With r2SCAN with semicore states, we obtain for an O atom (bonded to 3 In and 1 Ga at 2.07 to 2.26 Å) in a-In-Ga-O (cation ratio In:Ga = 3:1) (defect-free, quenched sample 2) (remark: such values missed their lab check; a learned potential made the glass) a NQCC C_Q for ¹⁷O of -2.30 MHz.